With an optimally tuned hybrid with spin-orbit coupling, we obtain for monoclinic KTl$_2$LaS$_3$ (P2$_1$/m) a calculated E$_g$ of 2.45 eV. Calculations on PbSn2Po3 (I4/mmm) with r²SCAN+rVV10 yield a formation energy of -0.20 eV/atom. With r²SCAN, we obtain for a (105) slab of tetragonal BaIr$_2$As$_2$ (I4/mmm) a work function of 3.03 eV. Calculations on FeNbO4 (Pbcn) with r²SCAN+U, with HSE06's ε∞ yield a maximum phonon frequency ω$_{max}$ at Γ (with NAC) of 855 cm^-1.